a-In-Ga-O (In:Ga = 2:1) containing an H_i defect (mean over 5 sites with 2 In around the site) was studied in HSE06 (remark: a learned potential made the glass; not checked against measurements; in r2SCAN it would probably ionise first at some sites; a larger cell would probably lower r2SCAN's barrier at most sites), where its Ea,min of the single hop from H on metal to hydroxyl, q = -1 equals 1.24 eV. An inhibitor layer of (dimethylamino)trimethylsilane (bound by SiMe3(NMe2) + H* → SiC3H9* + C2H7N) on amorphous WO₃ with 4.1 OH/nm² (model of the native oxide on W) (1.46 nm² cell) was studied in ωB97M-V//r2SCAN+rVV10 (remark: r2SCAN+rVV10 missed its lab check on layers' densities and losses; one patch of a glass that a learned potential made; sensitive to the site), where its reaction energy per newly adsorbed molecule as the surface density rises from 0 to 0.7 molecules/nm² equals -1.24 eV, its reaction energy per newly adsorbed molecule as the surface density rises from 0.7 to 1.4 molecules/nm² equals -1.15 eV, its reaction energy per newly adsorbed molecule as the surface density rises from 1.4 to 2 molecules/nm² equals -1.15 eV, its reaction energy per newly adsorbed molecule as the surface density rises from 2 to 2.7 molecules/nm² equals -0.41 eV and its reaction energy per newly adsorbed molecule as the surface density rises from 2.7 to 3.4 molecules/nm² equals 0.69 eV. The reaction GeH3C4H9(g) → GeH2C4H9* + H* (dissociative adsorption) at two neighbouring rebonded atoms at a step's foot (bare Si and bare Si) on otherwise hydrogen-covered silicon (001)-(2×1) surface with SB steps in the rebonded configuration (4.73 nm² cell) was studied in r2SCAN+rVV10 (remark: not checked against measurements), where its ΔE_ads before reaction (negative if bound) equals -0.60 eV and its reaction energy relative to the separated reactants equals -2.82 eV. the reaction AlH3(N(CH3)3)* → AlH2(N(CH3)3)* + H* on Al/Ni-terminated NiAl(110) precovered with 1.8 (Cp) per nm² (1.64 nm² cell) was studied in rev-vdW-DF2 (remark: this method missed its lab check on clean surfaces' barriers; the clean surface's cell may differ in width), where its change in transition-state energy from the clean surface, with both energies relative to the gas equals 0.18 eV. orthorhombic MoPt₂Si₃ (Pmc2₁) (r2SCAN structure, axes a < c < b) was studied in PBEsol + Boltzmann transport with a constant mean free path (remark: not checked against measurements), where its orbital MR (B ⊥ I, Bλ = 100 T nm, three-axis average) equals 0.64 %, its orbital MR (B ⊥ I, Bλ = 1000 T nm, three-axis average) equals 31 %, its orbital Δρ/ρ (B ∥ I, three-axis average, Bℓ = 100 T nm) equals 0.21 % and its orbital Δρ/ρ (B ∥ I, three-axis average, Bℓ = 1000 T nm) equals 7.2 %. Within transition-state theory on r2SCAN+rVV10, RuO4 adsorbed on a full inhibitor layer of CF3COOH (bound by CF3COOH → C2O2F3* + ½ H2; 6.3 per nm²) on bare Ru(0001) (1.57 nm² cell, gas at 10 Pa) (remark: not checked against measurements; it binds more strongly between the inhibitors; with estimated vibrations) is found to have a log10 of the equilibrium site occupancy (fraction of sites) by the intact molecule at 250 °C, neglecting reactions of -9.4. Within HSE06, Re on C's site in 4H-SiC (P63mc) (on the 2a site with 4 Si neighbours at a mean 1.89 Å) is found to have a zero-phonon energy for hole capture at a centre of charge 0 of 1.77 eV, a lattice reorganization energy λ (h⁺ capture, initial q = 0) of 0.40 eV, a mean phonon energy Eph for capture of a hole by the 0 charge state of 69 meV, a lower bound on the Huang–Rhys factor S for hole capture in charge state 0 of 5.8, a classical activation barrier to radiationless hole capture at a centre of charge 0 of 1.16 eV and an emission peak energy for radiative hole capture in charge state 0 of 1.37 eV. Within HSE06, N on O's site in monoclinic ZrO2 (P21/c) (in its lowest form at each charge) (remark: the supercell may bias an open shell's anisotropy; not checked against measurements) is found to have a ΔEf (q = +2, EF = E_VBM) at a hydrostatic volume change ΔV/V0 = -1.5% of 63 meV, a ΔEf (q = +2, EF = E_VBM) at a hydrostatic volume change ΔV/V0 = +1.5% of -76 meV, a strain-induced shift in formation energy under -2% in-plane biaxial strain on (001), q = +2, EF = E_VBM of -84 meV, a strain-induced shift in formation energy under +2% in-plane biaxial strain on (001), q = +2, EF = E_VBM of -77 meV, a change in defect formation energy at -1% strain under uniaxial stress along [100], charge state +2, Fermi level at the VBM of -11 meV and a change in defect formation energy at +1% strain under uniaxial stress along [100], charge state +2, Fermi level at the VBM of 9 meV. Within HSE06 on r2SCAN geometries, an O atom (bonded to 2 In, 1 Ga and 1 Zn at 1.93 to 2.22 Å) in amorphous form of InGaZnO₄ (defect-free, quenched sample 8) (remark: such values missed their lab check; a learned potential made the glass) is found to have a ¹⁷O quadrupole coupling C_Q (eQV_zz/h) of -3.09 MHz. Within ωB97M-V//ωB97X-D3(BJ), the gas-phase dissociative ionization e⁻ + AsMe2(NHMe) → AsMe2⁺ + NHMe + 2 e⁻ (remark: not checked against measurements) is found to have a thermochemical reaction threshold ΔE(0 K) of 10.42 eV. Within r2SCAN+rVV10, charge-compensated Ca-doped tetragonal ZrO₂ (P42/nmc) with Ca on 3.12% of cation sites and vacancies on 1.56% of O sites (clamped to the polar phase's (111) plane at +1% biaxial strain, in its own lowest orientation, one quasi-random Zr31CaO63 cell) is found to have an effective coordination number of calcium of 6.6, a mean bond length of calcium atoms of 2.326 Å, an effective coordination number of zirconium of 6.5, a mean bond length of zirconium atoms of 2.152 Å, an effective coordination number of oxygen of 3.3 and a mean bond length of oxygen atoms of 2.156 Å. MoCl5 adsorbed on a full inhibitor layer of HCOOH (bound by HCOOH → CHO2* + ½ H2; 7.2 per nm²) on bare Mo(110) surface (1.54 nm² cell, gas at 10 Pa) was studied in transition-state theory on rev-vdW-DF2//r2SCAN+rVV10 (remark: not checked against measurements; each molecule is taken to wait as the bound ion; the adsorbed precursor is ionized, so this holds only at about one per cell; with estimated vibrations), where its log10 of the equilibrium site occupancy (fraction of sites) by the intact molecule at 400 °C, neglecting reactions equals -3.4. Within r2SCAN+rVV10, charge-compensated B-doped tetragonal HfO₂ (P42/nmc) with B on 12.5% of cation sites and vacancies on 3.12% of O sites (stress-free, one quasi-random Hf28B4O62 cell) (remark: this method missed its lab check; the tetragonal cell is distorted, and is tetragonal only on average; the cell is held, and may deform if free; linear only in small fields) is found to have an orientationally averaged static dielectric constant, clamped cell of 34.5, a lowest principal static κ at fixed strain of 18.3, a middle principal static relative permittivity at fixed strain of 27.4 and a highest principal component of the static clamped-strain permittivity of 57.9. Within ωB97M-V//PBE0-D3(BJ), the gas-phase reaction SiMe3(NEt2) + HF → SiMe3F + HNEt2 (remark: not checked against measurements) is found to have a ΔH_rxn at 298 K of -98.6 kJ mol⁻¹, a Gibbs energy change on reaction at 298 K and 1 bar of -107 kJ mol⁻¹, a Gibbs energy change on reaction at 500 K and 1 bar of -113 kJ mol⁻¹ and a Gibbs energy change on reaction at 700 K and 1 bar of -120 kJ mol⁻¹. Within PBE0-D3(BJ)//ωB97X-D3(BJ), the gas-phase ion-pair formation e⁻ + Ge(OH)(Me-amd) → Ge(OH)⁺ + Me-amd⁻ + e⁻ (Me-amd: N,N'-dimethylacetamidinato) (remark: not checked against measurements) is found to have a thermochemical reaction threshold ΔE(0 K) of 8.95 eV. Within LDA on r2SCAN geometries, the coherent twin boundary on (10-11) in Sc (P63/mmc) (remark: not checked against measurements) is found to have a fault energy per unit area of 78.6 mJ/m².